First-principles data

At the MS-PBEl level, ordered Ti1.5Zr0.5InC [P-3m1, No. 164] shows a density of electronic states g(E) within roughly 0.4 eV on either side of the Fermi level of 0.355 states/eV per atom.
According to PBEsol, Al2Ga2S5Se [C2] (+1.5% biaxial strain in the (001) plane) has a CBM effective mass of 0.12 m_e.
At the GW (G₀W₀@r2SCAN) level, Bi2WO6 [C2/m, No. 12] (-3% uniaxial strain along [010]) shows a calculated E_g (direct) of 3.485 eV.
According to r²SCAN, Ag3TlGa2Te6 [I-4, No. 82] has a volume of 32.2 Å3/atom.